DFT (r2SCAN) predicts that a (110)-oriented Er2TeO6 surface (P42/mnm) (remark: 4f levels left out) has an IP of 6.64 eV.
DFT (r2SCAN) predicts that the (110) surface of AgCuS (Pnma) has an IP of 5.52 eV.